First-principles data

At the PBEsol level, a (100)-oriented surface of Cd₂ZnSeTe₂ (No. 36) (19.8 Å thin film) shows a surface formation energy of 0.27 J/m^2.